1. nickel gallium germanide Ni₂GaGe₂ (Pmmn, #59), (100) facet, 8.0 Å thick layer: PBEsol mean density of states in a window of roughly ±0.2 eV centred on EF 0.391 states/eV per atom